IrAl (100) (Pm-3m), 17.9 Å slab model cleaved along a stepped path, 4.23 Å by 4.23 Å cell, Ir atom 1.29 Å deeper than the atom nearest the vacuum by DFT-r2SCAN => q_Bader -2.09 e, shortest iridium-aluminum distance 2.477 angstrom
molybdenum (100) (Im-3m), outermost Mo atom, slab thickness 15.8 Å, interlayer spacing at the cut 1.58 Å, surface reconstruction in a 4.46 × 4.46 Å² cell by DFT-r2SCAN (remark: r2SCAN probably overstates the clean faces' magnetism) => q_Bader -0.10 e, nearest-neighbor Mo-Mo distance 2.463 angstrom
hafnium disilicide (010) (Cmcm), C49 structure, axes c < a < b, 21.9 Å slab, with a stepped cut in a cell of 3.64 × 7.31 Å, on one of the slab's two faces, for the Hf atom 2.04 Å below the outermost atom by DFT-r2SCAN => q_Bader 1.45 e, shortest hafnium-silicon distance 2.685 angstrom
magnesium oxide (311) (Fm-3m), 16.4 Å slab, with a stepped cut in a cell of 5.14 × 5.93 Å at 107°, for the O atom 0.45 Å below the outermost atom by DFT-r2SCAN (remark: may depend on the slab's thickness) => q_Bader -1.64 e, shortest oxygen-magnesium distance 1.868 angstrom
rhodium aluminide (111) (Pm-3m), 15.5 Å slab model cleaved along a stepped path, 4.21 Å by 7.29 Å cell, Al atom 0.60 Å deeper than the atom nearest the vacuum by DFT-r2SCAN => q_Bader 1.62 e, shortest aluminum-rhodium distance 2.508 angstrom
nickel monosilicide (001) (Pnma), MnP-type structure, axes b < a < c, 16.7 Å slab, cut between atomic planes 0.93 Å apart, with Si outermost on both sides, reconstructed in a cell of 5.11 × 6.69 Å, for the Si atom 0.36 Å below the outermost atom by DFT-r2SCAN => q_Bader 0.44 e, shortest silicon-nickel distance 2.23 angstrom
silicon (111) (Fd-3m), reconstructed surface, 3.85 × 6.66 Å in-plane cell, 28.3 Å slab cut between planes separated by 2.36 Å, silicon site 1.24 Å deeper than the outermost atom by DFT-r2SCAN => q_Bader 0.05 e, nearest-neighbor Si-Si distance 2.311 angstrom
TaN (P-6m2), (11-20) surface, WC-type structure, 16.1 Å slab, with a stepped cut in a cell of 2.88 × 10.17 Å, on one of the slab's two faces, for the Ta atom 1.48 Å below the outermost atom by DFT-r2SCAN (remark: r2SCAN probably overstates the clean faces' magnetism) => q_Bader 1.20 e, shortest tantalum-nitrogen distance 2.134 angstrom